With r2SCAN, we obtain for orthorhombic CaFeB14 (space group No. 74) a mean Bader charge (Ca) of 1.44 e, a mean Bader charge (Fe) of 0.91 e and a mean Bader charge (B) of -0.17 e.